Computed values

Task: estimate the DFT (PBEsol) result for ZrNiSi4 (P2/c).
Answer: mean distance from the Ni site to its 10 nearest neighbours 2.654 Å